Calculated properties

We ran rev-vdW-DF2//r2SCAN+rVV10 on the removal of one surface atom as SiBr4(g) on Si(110), with one H on each top Si atom, after replacing 9.6 H per nm² by Br (1.25 nm² cell) (remark: not checked against measurements; a rebuilt layer, which a real surface needn't reach; an upper bound) and found that its ΔE_rem (minimum over sites found, any ligands supplied by the surface) is 3.92 eV.